DFT results

formula  space group  theory  formation energy [eV per atom]
trigonal Lu2CoGa3  P-3m1, trigonal  r²SCAN  -0.58
orthorhombic ordered Mg0.5Cd0.5Se  Pna2_1, orthorhombic  r²SCAN+rVV10  -1.09